Computed values

Compound  System  Theory  Remark  Lattice thermal conductivity at room temperature with defect scattering from the mass difference only [W m⁻¹ K⁻¹]
4H-SiC  substitutional lanthanum on the carbon site, 4H host, La at a hexagonal C site (off-site relaxed), charge +2, 1 unpaired electron, without free-carrier scattering, 1e20 defects per cm³, averaged over all directions  PBEsol (partly with r2SCAN force constants) + T-matrix and Boltzmann transport  the same calculation in r2SCAN missed its lab check on dopants that give free carriers; leaves out scattering by the defect's spin or reorientation; from a small supercell, whose images affect the defect strongly; sensitive to a small gap between the defect's levels  140